First-principles data

A15 Mo$_{3}$Ir by r2SCAN -> 11 component of the elastic stiffness tensor in Voigt notation 538 GPa, 12 component of the elastic stiffness tensor in Voigt notation 180 GPa, 44 component of the elastic stiffness tensor in Voigt notation 88.7 GPa
FrAuBr2Cl (I4/mmm) by r2SCAN+rVV10 -> shortest Au–Cl bond length 2.32 Å, shortest Au–Br bond length 2.49 Å, shortest Fr–Cl bond length 3.87 Å
Pd$_{3}$GaBi$_{2}$ (Cmc2$_{1}$) by r2SCAN -> formation enthalpy -0.38 eV per atom
CaNbWO$_{6}$ (Pc) by r2SCAN+U -> volume per atom 12.6 Å^3/atom